Boltzmann equation in r2SCAN+rVV10 gives Rb9In4As7 (P-1) (temperature: 400) an average lattice thermal conductivity at 400 K from the Boltzmann transport equation with r2SCAN of 0.32 W/m-K, a smallest principal value of the lattice thermal conductivity tensor at 400 K from the Boltzmann transport equation with r²SCAN of 0.28 W/m-K, a κ$_{ph}$ anisotropy ratio (max/min, 400 K, r2SCAN-BTE) of 1.27 and an average phonon broadening relative to mode frequency at 400 K from the BTE with the r2SCAN functional of 6.55 %.
Boltzmann equation in r2SCAN predicts that monoclinic K$_{2}$NaO$_{8}$TlZn$_{6}$ (P2$_{1}$, monoclinic) (temperature: 400) has an average lattice thermal conductivity at 400 K from the Boltzmann transport equation with r2SCAN of 0.98 W/m-K, a smallest principal value of the lattice thermal conductivity tensor at 400 K from the Boltzmann transport equation with r²SCAN of 0.77 W/m-K, a κ$_{ph}$ anisotropy ratio (max/min, 400 K, r2SCAN-BTE) of 1.56, an average phonon broadening relative to mode frequency at 400 K from the BTE with the r2SCAN functional of 5.84 % and an off-diagonal fraction κ$_{OD}$/κ$_{L}$ at 400 K (BTE, r2SCAN) of 52.04 %.